When the band of the O-H stretch of weakly hydrogen-bonded OH bonded to Si (the lower in wavenumber of 2 such; one mode per cell) at the reacting site before the step O-H* + RuCp2 → O-Ru(C5H5)* + CpH on (101) surface of α-cristobalite SiO2 with 4.9 Q³ silanols/nm² (slab model with a cell area of 1.6 nm²) is calculated with PBEsol (remark: not checked against measurements), the infrared intensity (per cell, field normal to the surface) is 15 km/mol.
When the Si_Zr-O_i complex in baddeleyite (ZrO2) (charge -1, spin 1/2, about C1 symmetry, nucleus: O with 4 Zr at 2.15 to 2.26 Å and 1 O at 2.37 Å, 3.95 Å from the atom with the most spin) is calculated with r²SCAN on HSE06 geometries (remark: this charge is never the stable one; in a test radical the isotropic part was over 25% off the all-electron value), the isotropic ¹⁷O hyperfine coupling a is -5.91 MHz and the axial ¹⁷O hyperfine coupling b (A∥ = a + 2b) is -3.13 MHz.
When the reaction Ta-O + HBr → Ta-Br + H-O of one molecule with one Ta-O bond in Ta2O5 with an amorphous structure (in the product state after cleavage of one typical Ta–O bond (length 1.93 Å, Ta–O–Ta angle 135°, Ta center bound to 5 O, departing O to 2 Ta)) is calculated with r²SCAN+rVV10 (remark: a learned potential made the glass; other bonds change too; the molecule falls apart with next to no barrier; the attacked bond doesn't fully break), the distance from the attacked Ta to the leaving O is 2.06 Å, the distance from the attacked Ta to the molecule's Br is 2.75 Å, the distance from the molecule's Br to the transferred H is 3.06 Å and the distance from the leaving O to the transferred H is 0.97 Å.
When the gas-phase protolysis Pt(MeCp)(CH3)(NH2)2 + NH3 → Pt(MeCp)(NH2)3 + CH4 is calculated with transition-state theory with Eckart tunneling on ωB97M-V//ωB97X-D3(BJ) (remark: this method missed its lab check on rates), the log10 of the rate constant in cm³ molecule⁻¹ s⁻¹ (100 °C, high-pressure limit) is -41.6, the log10 of the rate constant in cm³ molecule⁻¹ s⁻¹ (200 °C, high-pressure limit) is -36.0, the log10 of the rate constant in cm³ molecule⁻¹ s⁻¹ (300 °C, high-pressure limit) is -32.2 and the log10 of the rate constant in cm³ molecule⁻¹ s⁻¹ (400 °C, high-pressure limit) is -29.5.
We ran rev-vdW-DF2 on cyclo-CH2CH2CHCHCH2CHCHCH adsorbed on Ir(100) and found that its shortest bond from adsorbate C to surface Ir is 2.13 Å and its longest C-C bond length within the adsorbate is 1.53 Å.
We ran BEEF-vdW on rescaled rev-vdW-DF2 geometries on outward P diffusion at PtSi(011) (Si-terminated) (axes b < a < c, 1.3 P atoms/nm², from its most stable site 2.37 to 4.73 Å deep to that up to 2.37 Å deep) (remark: not checked against measurements; metastable, as a structure with a displaced host atom lies lower; the saddle leads to a state with a displaced host atom; not the effective barrier, as the route passes a lower minimum that would trap the atom) and found that its energy of the saddle point relative to the starting site (without zero-point energy) is 1.11 eV.
We ran r²SCAN ΔSCF on the N_O-H_i complex in HfSiO4 in I41/amd (charge +2, atom: O with 1 N at 1.51 Å, 1 Si at 1.75 Å and 2 Hf at 2.42 to 2.43 Å, 1.5 Å from the defect) (remark: such values missed their lab check) and found that its core-level O 1s binding-energy shift (relative to the perfect crystal) is 3.37 eV, its initial-state part of the O 1s shift (relative to the perfect crystal) is 3.68 eV and its final-state (screening) part of the O 1s shift (relative to the perfect crystal) is -0.31 eV.
When the Mn_Ga-Si_Ga complex in hexagonal GaN (0 charge state, S = 5/2, symmetry close to Cs) is calculated with DD-PBE0 on HSE06 geometries, the net spin on all the Ga atoms is 0.11 electrons, the net spin on all the Mn atoms is 4.53 electrons, the net spin on all the N atoms is 0.34 electrons and the net spin on all the Si atoms is 0.01 electrons.